* TaO(PO4) (space group Imm2): r²SCAN total magnetic moment per atom 0.00 Bohr magnetons per atom
* LiZn4P3 (space group No. 160): r2SCAN+rVV10 static k value 28.6
* AlB2-type LuB2: PBEsol Allen–Dynes logarithmic average frequency 40.5 meV, clean-limit London penetration depth 39 nm, coherence length ξ of the defect-free superconductor 3448 nm, λ × mean-squared phonon energy 1065 meV²
* Na2BaSiSe4 (space group No. 121): r²SCAN average volume per atom 26.5 Å³/atom
* Ru2OsIr3Be2 (space group P4/mmm): r²SCAN inverse absorption coefficient α⁻¹ at 30.4 nm from time-dependent density functional theory 18.2 nm, inverse absorption coefficient α⁻¹ at 58.4 nm from time-dependent density functional theory 4.0 nm, TDDFT reflectance at 30.4 nm 1.48 %, TDDFT reflectance at 58.4 nm 34.0 %
* Se2Cl2 (space group No. 14): r2SCAN+D4 formation energy from the elements -0.28 eV per atom
* Sc2RhBi (space group No. 225): r²SCAN formation energy from the elements -0.59 eV per atom
* Zn2SeCl2 (space group No. 115): r2SCAN+rVV10 vertical energy spacing from the valence band edge to the next band below 0.00 eV, smallest splitting between the lowest and next conduction bands near the conduction band minimum 0.89 eV, minimum splitting between the top two valence bands near the VBM 0.00 eV, energy separation between the CBM and the opposite-spin conduction band edge 0.00 eV, splitting between the spin-up and spin-down valence band maxima 0.00 eV, electron effective mass averaged in the layer plane 0.25 m0
* RaPd2Cd2 (space group I4/mmm): r²SCAN average volume per atom 24.7 Å³/atom
* ZrSiO4 (space group I41/amd): r²SCAN calculated electronic band gap 5.25 eV [measured: band gap 6.5 eV (body-centred tetragonal, approximate experimental value)]
* AcI (space group Fm-3m): r²SCAN average volume per atom 37.5 Å³/atom
* InSnSeCl (space group No. 31): HSE06 calculated direct gap Eg^dir 1.20 eV
* Ni2ZrGe (space group No. 194): r²SCAN (remark: the magnetic order is undecided) largest local moment 0.12 μB, magnetization 0.05 T, absolute DOS spin polarization at EF 34 %, min(E_non-FM) − EFM 1.3 meV per magnetic atom
* ordered Ga0.5Al0.5H3 (space group No. 148): r²SCAN ρ_calc 2.50 g cm⁻³, decomposition energy (negative if stable) 125 meV atom⁻¹, cohesive energy (E_coh) 2.46 eV per atom
* Li3H2F (space group Cmc21): r²SCAN dh 25.1 pC/N, minimum principal strain per unit electric field along the polar axis -40.3 pC/N, max. piezoelectric shear coefficient d_shear 110.2 pC/N, largest squared coupling factor of the thickness-shear mode 53.8 %
* HgF2 (space group P42/mnm): r²SCAN ρ_calc 7.91 g cm⁻³, decomposition energy (negative if stable) 50 meV atom⁻¹, cohesive energy (E_coh) 2.30 eV per atom [measured: HgF2 (Fm-3m): cohesive energy 2.25 eV per atom (heats of formation)]
* Li2MgGa2 (space group No. 141): PBE average volume per atom 18.9 Å³/atom
* K2CoIO6 (space group No. 139): r2SCAN+rVV10 largest local moment 2.76 μB, magnetization 0.00 T
* CaHgCl4 (space group No. 7): r2SCAN+rVV10 ρ_calc 4.19 g cm⁻³, decomposition energy (negative if stable) 38 meV atom⁻¹, cohesive energy (E_coh) 3.16 eV per atom
* LiBaP (space group P213): HSE06 calculated electronic band gap 2.26 eV
* Hf(CN2)2 (space group No. 15): r²SCAN optical permittivity ε_opt 4.04, frequency of the softest optical mode at the Brillouin-zone center 95 cm^-1, max. Gamma-point phonon frequency (incl. LO/TO splitting) 2292 cm^-1
* Cs2CaSnO4 (space group No. 13): DD-r2SCANH with spin-orbit coupling DD-r2SCANH minimum direct gap minus fundamental gap 0.00 eV
* Cu3MgS8 (space group No. 10): r²SCAN ρ_calc 3.81 g cm⁻³, cohesive energy (E_coh) 3.46 eV per atom, DOS at the Fermi level 0.447 per eV per atom
* rhombohedral CsPbF3: DD-r2SCANH with spin-orbit coupling calculated electronic band gap 5.49 eV